Simulation summary

When Ca₂CrRe₂O₁₂ in C2/c is calculated with DFT-r2SCAN, the B_0 is 46 GPa.
When KAgThS₃ in Cmcm is calculated with r2SCAN+rVV10, the net spin moment is 0.00 μB/atom.
When LuVWO₆ in Pna2₁ (temperature: 300) is calculated with Boltzmann equation in r2SCAN+U (remark: without scattering by spins), the κ_l,avg at T = 300 K from r²SCAN+U is 6.52 W m⁻¹ K⁻¹, the r2SCAN+U BTE phonon thermal conductivity κ_ph in the direction of poorest heat conduction at 300 K is 5.26 W m⁻¹ K⁻¹ and the lattice thermal conductivity anisotropy κ_max/κ_min at 300 K (r2SCAN+U, BTE) is 1.45.
We ran r2SCAN+U on Ca₂CoVO₆ in P2₁/c and found that its high-frequency dielectric constant ε_∞ is 7.89, its min. optical phonon freq. is 123 1/cm, its highest optical phonon frequency for q → 0 including the nonanalytic term is 800 1/cm, its largest principal refractive index is 2.82 and its max. principal BEC of V is 9.06 e.